1. solid Mg(C12H27N2Si)2 (C12H27N2Si has SMILES CC(C)(C)[N-][Si](C)(C)CN1CCCCC1), molecular crystal, space group P21/c, 4 formula units per primitive cell: rev-vdW-DF2 mean Mg-N bond length 2.139 Å, shortest intermolecular H-H contact 2.12 Å, shortest intermolecular C-H contact 2.83 Å, shortest intermolecular C-C contact 3.70 Å